Computed values

We ran r²SCAN+rVV10 on monoclinic ordered ZrS₀.₅Se₁.₅ in Cm, no. 8 and found that its density of states N(E) averaged over approximately EF ± 0.2 eV is 0.384 states/eV per atom.
We ran HSE on SnSi2 in P6422 (remark: doubtful) and found that its density of states N(E) averaged over approximately EF ± 0.2 eV is 0.409 states/eV per atom.
We ran HSE06+D3(BJ) on monoclinic TaPtS₂Se₂ in P2/m, no. 10 (under 2 GPa) and found that its density of states N(E) averaged over approximately EF ± 0.2 eV is 0.346 states/eV per atom.
We ran r²SCAN on tetragonal Ta₅VCr₂ in I4/mmm, no. 139 (biaxially strained by +4.5% in the (110) plane, cell otherwise fixed) (remark: doubtful: the average over energy may be far from the value at the Fermi level itself, and can even change the other way) and found that its density of states N(E) averaged over approximately EF ± 0.2 eV is 1.331 states/eV per atom.
When C54 TiGe2 in Fddd is calculated with mBEEF, the density of states N(E) averaged over approximately EF ± 0.2 eV is 0.346 states/eV per atom.
When Fe5Zn in P4/mmm is calculated with r²SCAN, the density of states N(E) averaged over approximately EF ± 0.2 eV is 0.513 states/eV per atom, the spin polarization near EF is -41.91 % and the largest local spin magnetic moment μ_spin is 2.733 μ_B.
We ran AM05 on Ni3Sn-type Ti₃In (+1% strain applied along the [1-100] axis) and found that its density of states N(E) averaged over approximately EF ± 0.2 eV is 0.996 states/eV per atom.
We ran DFT-LDA on tetragonal Ti₄O₅ in I4/m, no. 87 (ε_biax = -2% in the (001) plane) (remark: doubtful) and found that its density of states N(E) averaged over approximately EF ± 0.2 eV is 0.383 states/eV per atom.